Computed values

Crystal; Space group; System; Method; Result
Sc3Pd12In; P4/mmm; Zn_Pd center (site 4 of 5), dopant: Zn, 8.33%; hybrid DFT (HSE06); electronic DOS in a window of about ±0.4 eV centered on the Fermi energy 0.227 states/eV per atom
WTiSn2S8; C2/m; Va_Sn (q = 0) center, 24 atoms/cell; r²SCAN+SOC; electronic DOS in a window of about ±0.4 eV centered on the Fermi energy 0.359 states/eV per atom
PtAuCuIn; I-4m2; Fe_Pt center, 1 of 8 replaced; DFT (r2SCAN); "electronic DOS in a window of about ±0.4 eV centered on the Fermi energy 0.331 states/eV per atom; near-E_F spin polarization -7.41 %; largest atomic spin magnetic moment 2.968 μ_B"
BaZnIn6; P4/mmm; H_i (q = 0) center, 32 atoms/cell; HISS; electronic DOS in a window of about ±0.4 eV centered on the Fermi energy 0.240 states/eV per atom